PBE+D3(BJ) predicts that ZrReS4 [P-6m2, no. 187] has a volume of 19.4 Å³ per atom.
DFT-PBEsol gives VSi3C4 [P3m1] a density of 3.571 g/cm³, a mean distance to the nearest neighbour of 1.894 Å, a lattice constant a of 3.087 Å, a lattice constant c of 10.32 Å and a mean distance from the V site to its 4 nearest neighbours of 1.954 Å.
DFT-r2SCAN gives MoSeTe [P-6m2, no. 187] a mean electron effective mass of 0.65 electron masses.
MACE-MPA-0 (machine-learned potential) gives Be3CdS2Te2 [R3m, no. 160] a formation energy of -0.51 eV per atom.